According to r²SCAN+rVV10, the reaction Zn-O + H2O → Zn-OH + H-O of one molecule with one Zn-O bond in amorphous InGaZnO4 (at one 1.99 Å bond picked for a low product, with the attacked Zn bonded to 4 O, and the leaving O to 1 Ga, 1 Zn and 1 In at angles of 100° and 116° to the bond, in the product) (remark: a learned potential made the glass; other bonds change too; the molecule falls apart with no barrier) has an atoms-in-molecules (AIM) charge on the Zn undergoing attack of 1.30 e, a Bader effective charge of the departing O atom of -1.31 e, a Bader charge of the molecule-derived O of -1.32 e and a net Bader charge on the transferring H of 0.65 e.

According to ωB97X-D3(BJ), gaseous GaOCl⁻ (doublet, anion of: chlorooxogallium) has a harm. freq. (mode 1/3, ascending) of 152 cm⁻¹, a harm. freq. (mode 2/3, ascending) of 278 cm⁻¹ and a harm. freq. (mode 3/3, ascending) of 771 cm⁻¹.

At the ωB97M-V//r²SCAN+rVV10 with a CCSD(T) cluster correction level, the etch step (*O)2SiF2 + H2O(g) → (*O)SiF2(OH) + *OH (H2O breaking the Si-O back bond; once the site has reacted with 1 HF) on α-cristobalite SiO₂(101) with 4.9 Q3 silanols per nm² (1.63 nm² surface cell) (remark: r2SCAN+rVV10 missed its lab check on barriers; a higher saddle may lie on the way) shows an Ea from the adsorbed state of 1.54 eV, an ETS relative to the separated reactants of 0.89 eV and an energy barrier for the back reaction of 1.00 eV.

At the DLPNO-CCSD(T)/CBS//B3LYP-D4 plus ωB97M-V/SMD solvation level, the reaction in which HO₂⁻ in water oxidizes the silicon–silicon bond of the Si model cluster Si(SiH₃)₂(OH)-SiH₃ (1 further explicit water, etchant at 1 mol/L, multistep oxidation) (remark: this method missed its lab check; with so few waters the separated reactants lie too high, so the etchant seems too reactive) shows a ΔG of the reactant complex vs. separated reactants (25 °C) of -14.1 kJ/mol, a Gibbs free energy change at 25 °C from the separated reactants to transition state 1 (Si-O bond-forming step) of 16.8 kJ/mol, a Gibbs energy of the addition intermediate at 25 °C measured from the isolated reactants of -4.3 kJ/mol and a Gibbs free energy of the product complex relative to the separated reactants at 25 °C of -548.8 kJ/mol.